DFT results

1. Na2O15V6 [Cm]: PBE+U maximum local spin moment 1.020 μ_B
2. HfSe2Te2Ti, ultrathin sheet: DFT (PBE) work function φ 4.8 eV
3. GeSbScSe5Sn [P3m1], (0001) in-plane biaxial strain of +2%: DFT (r2SCAN) mh* (harmonic average over directions) 1.055 mₑ
4. Bi3S2Sb3SeTe6, ultrathin sheet, strained +1.6% along both in-plane axes: DFT (LDA) mean NN distance 2.917 Å, vertical height h between the lowest and highest atoms 7.167 Å, shortest center-to-vertex distance in the Sb coordination polyhedron 2.973 Å, longest center-to-vertex distance in the Sb coordination polyhedron 3.134 Å